crystal	space group	case	method	remark	result
wurtzite aluminium nitride	No. 186	Va_Al–S_N, charge 0, spin 1, about Cs symmetry, nucleus: Al with 4 N at 1.88 to 1.89 Å, 1.89 Å from the atom with the most spin, mean of 2 alike	DFT-HSE06	-	e²qQ/h of ²⁷Al 4.35 MHz; η_Q 0.23; Voronoi spin population of the atom 0.003 electrons; atomic s spin population ρ_s (PAW sphere) -0.003 electrons; p-projected spin magnetization within the atom's PAW sphere -0.004 electrons; atomic d spin population ρ_d (PAW sphere) 0.004 electrons
alpha-aluminum(III) oxide	-	Ir_i defect, charge +2, spin 1/2, about Ci symmetry, nucleus: Al with 6 O at 1.78 to 2.15 Å, 2.29 Å from the atom with the most spin, mean of 2 alike	PBEsol on HSE06 geometries	-	e²qQ/h of ²⁷Al -4.97 MHz; Voronoi spin population of the atom -0.001 electrons
4H-carborundum	-	Cl_C–Al_Si, 4H polytype, charge +1, spin 1/2, on the hexagonal site of C and the hexagonal site of Si, about Cs symmetry, nucleus: Al with 3 C at 1.91 Å and 1 Cl at 2.30 Å, part of the defect, 3.88 Å from the atom with the most spin	DD-PBE0 on HSE06 geometries	-	e²qQ/h of ²⁷Al 29.0 MHz; Voronoi spin population of the atom 0.000 electrons
hafnium(IV) oxide	No. 29	Ta_Hf–Al_Hf, charge +1, spin 1/2, about C1 symmetry, nucleus: Al with 6 O at 1.91 to 1.99 Å, part of the defect, 1.95 Å from the atom with the most spin	PBEsol on HSE06 geometries	the electron may be partly the host's own	e²qQ/h of ²⁷Al 3.17 MHz; Voronoi spin population of the atom -0.007 electrons